We ran B3LYP-D4/C-PCM on the first intermediate in the aqueous cleavage of the Ge-Ge bond of Ge(GeH3)F2-GeH3 (a cluster model of germanium) by HF2⁻ (3 further explicit waters, etchant at 1 mol/L, associative path; at this point: adduct) and found that its Ge-Ge bond distance (bond to the leaving group) is 2.447 Å.

We ran CCSD(T)//ωB97X-D3(BJ) on the gas-phase ion-pair formation e⁻ + InH(OiPr) → In(OiPr)⁺ + H⁻ + e⁻ (remark: not checked against measurements) and found that its thermochemical threshold at 0 K is 8.43 eV.

We ran HSE06 on r2SCAN geometries on an O atom (bonded to 2 In and 2 Zn at 2.01 to 2.25 Å) in low-density a-InGaZnO4 (ρ = 5.24 g/cm³) (defect-free, quenched sample 1) (remark: such values missed their lab check; a learned potential made the glass) and found that its NQCC C_Q for ¹⁷O is -3.41 MHz.

When S on O's site in monoclinic ZrO2 (P21/c) (on the O site with 3 Zr neighbours at a mean 2.09 Å, net spin 0 μB at charge +4 and 1 μB at charge +3) is calculated with DD-r2SCAN (remark: it has rearranged away from the named sites; one charge is never the lowest (negative U); a lower electronic state was found; such values missed their lab check), the E(q = +4, R_eq of q = +3) − E(q = +4, R_eq of q = +4) is 2.81 eV and the E(q = +3, R_eq of q = +4) − E(q = +3, R_eq of q = +3) is 1.79 eV.